formula	space group	system	functional	remark	result
bixbyite Sc₂O₃	-	pair made of La on the Sc site and the Sc vacancy, most stable configuration on the diffusion path	HSE06	a rival form or path lies close; not checked against measurements	relaxation volume (charge -3, Fermi level at the valence band top) 24.5 Å³; relaxation volume (charge -3, Fermi level at the conduction band bottom) 20.6 Å³
the reaction SiCl4* → SiCl3* + Cl* on Si-terminated TaSi2(10-12) precovered with 17.7 Ta per nm²	-	1.53 nm² cell	harmonic transition-state theory on optB88-vdW//rev-vdW-DF2	the same calculation in rev-vdW-DF2 missed its lab check on clean surfaces' barriers; the layer has a lower arrangement that the search missed; the surface itself rearranges; the path may rise further; only an estimate, as no saddle converged; may be too fast, as any rise to the separated fragments isn't counted; further bonds break past the saddle	log10 of the reaction probability per collision from the gas (300 °C) 0.0
reaction Ti(CH3)(NH2)Cp2* → Ti(CH3)Cp2* + NH2* on N/Ti-terminated TiN(100)	-	-	r2SCAN+rVV10//rev-vdW-DF2	the same calculation in rev-vdW-DF2 missed its lab check; the barrier may be too low, as DFT didn't follow the whole path	activation barrier from the adsorbed reactant 1.02 eV
Cu	Fm-3m	cleavage through a sheet of Cd on Cu sites in the (100) plane, 3.92 Cd per nm² or 1 per 4 primitive cells of the plane, neutral cell, cut between atomic planes 1.79 Å apart	r2SCAN+rVV10 on r2SCAN geometries	the same calculation in r2SCAN missed its lab check	change in the relaxed work of separation per Cd atom (its segregation energy from the crystal to the new surface, negative if it embrittles) -1.09 eV; relative change in the relaxed work of separation (from the pure crystal's) -16.8 %